First-principles data

Bi2Zr3 (R-3m) by hybrid DFT (HSE06) → theoretical Eg 0.0 eV